Task: estimate the r²SCAN result for Ba2Pd4InSn3 (space group P-4m2).
Answer: interband ε2 (0.5 eV) 75, interband ε2 (0.75 eV) 49, interband ε2 (1 eV) 32, interband ε2 (1.25 eV) 24, interband ε2 (1.5 eV) 20 and interband ε2 (2 eV) 9.8